First-principles data

When the (10-11) mu-Ta6Ni7 surface (t_film = 4.1 Å) is calculated with HSE (remark: doubtful: it includes the strain energy of another functional's geometry), the surface energy is 2.86 J m-2.
We ran HSE on a neutral yttrium vacancy (next to 3 Sc and 9 Y) in rhombohedral Y3Sc2 in R-3m (supercell of 35 atoms) and found that its density of states within about 0.4 eV of the Fermi energy is 1.329 states/eV per atom.
We ran r²SCAN+SOC on the (110) tetragonal HfZrMoZn surface in P4mm (t_film = 9.5 Å) and found that its workfunction is 4.36 eV.
We ran HSE on an yttrium dopant on a chromium site in cubic TiCr2 in Fd-3m (site fraction 1/16) and found that its density of states within about 0.4 eV of the Fermi energy is 0.527 states/eV per atom.
We ran GGA-PBEsol on a film, in (101) orientation, of Ti2Pd (thickness of about 12 Å, with substitution of the outermost Ti by Mg) and found that its workfunction is 3.34 eV.
We ran MEAM (force field) on the (100) tetragonal CrFeCo2 surface in I-4m2 (t_film = 5.2 Å) and found that its surface energy is 2.17 J m-2.
When orthorhombic Pd6MgIn in Cmmm is calculated with LAK, the density of states within about 0.4 eV of the Fermi energy is 0.640 states/eV per atom.
When tetragonal bismuth cuprate in I4/mmm is calculated with HSE, the density of states within about 0.4 eV of the Fermi energy is 0.095 states/eV per atom.
We ran r²SCAN+D3(BJ)-ATM+SOC on a neutral arsenic antisite on the antimony site (site 2 of 2) in trigonal ordered AlAs0.75Sb0.25 in P3m1 (64-atom supercell, referenced to the pure elements) (remark: doubtful: it includes the strain energy of another functional's geometry) and found that its formation energy E_f is -0.90 eV.
We ran HSE on monoclinic Co5Cu2 in C2/m and found that its calculated bandgap energy is 0.00 eV.
We ran GGA-PBEsol on the (110) tetragonal Ga2SnTe surface in I-42d (t_film = 10.9 Å) and found that its calculated bandgap energy is 0.42 eV.
We ran HSEsol on the (100) surface of LaNi2SnP in P4/nmm (6.4 Å film) (remark: doubtful: it includes the strain energy of another functional's geometry) and found that its surface energy is 1.23 J m-2.
When a neutral O vacancy (site 12 of 12) in MoO3 in P1 (32-atom cell) is calculated with GGA-PBEsol, the maximum atomic displacement in the host lattice is 0.487 Å.
We ran WC on a neutral zinc antisite on the copper site (4-fold site) in tetragonal La2Cu3ZnAl4 in P-4m2 (supercell of 30 atoms) and found that its density of states within about 0.4 eV of the Fermi energy is 0.564 states/eV per atom.
When a chromium dopant on a ruthenium site in hexagonal Ba3ZrRu2O9 in P63/mmc (site fraction 1/4) is calculated with r²SCAN (remark: doubtful), the density of states within about 0.4 eV of the Fermi energy is 0.233 states/eV per atom and the total spin moment per cell is 2.009 μ_B.
When the (110) orthorhombic ordered CdS0.75Se0.25 surface in Pmn21 (t_film = 10.9 Å) is calculated with HISS, the calculated smallest valence-to-conduction band gap at the same k-point is 2.922 eV.
We ran GGA-PBEsol on a neutral Hf-on-Zr antisite in a sheet of Hf3Zr2Se10 (30-atom cell) and found that its electron affinity is 5.11 eV.
When a neutral Y vacancy in tetragonal YOCl in P4/nmm (24-atom cell) is calculated with GGA-PBEsol, the total spin moment per cell is 3 μ_B and the maximum site-projected spin moment is 0.429 μ_B.
We ran r²SCAN+D3(BJ) on an atomically thin sheet of gamma-H4NBr in P4/nmm (1-layer slab) and found that its ΔEf is -0.59 eV/atom.
When Nb substituting for Mn in rock-salt MnN in Fm-3m (1 in 16) is calculated with GGA-PBEsol (remark: not the ground state), the density of states within about 0.4 eV of the Fermi energy is 0.618 states/eV per atom, the near-EF spin polarization is -19.54 %, the total spin moment per cell is 39.74 μ_B and the maximum site-projected spin moment is 2.469 μ_B.
When tetragonal ordered W0.5Mo0.5Si in P4mm is calculated with HSEsol, the calculated bandgap energy is 0.00 eV.
We ran SevenNet-l3i5 (machine-learned potential) on a neutral scandium vacancy (site 2 of 2) in hexagonal ScAuSi in P-6m2 (24-atom supercell, referenced to the pure elements) and found that its formation energy E_f is 2.00 eV.
When Hf substituting for V in tetragonal scheelite BiVO4 in I41/a (1 in 4) is calculated with HSE (remark: doubtful: it includes the strain energy of another functional's geometry), the substitutional energy is -0.48 eV.
When monoclinic Ca5MgS6 in C2/m is calculated with PBE0, the calculated bandgap energy is 4.25 eV.